DFT results

Calculations on Ta at the Σ7(321)[-111] symmetric tilt GB in fcc Cu (substituted for Cu, areal solute concentration 1.05 atoms/nm²) with DFT (r2SCAN) yield a minimum Ta-Cu distance of 2.56 Å, a Ta solute Bader net charge of 1.25 e and an extra boundary-normal displacement of the grains compared with the clean boundary (positive = expansion) of 0.02 Å.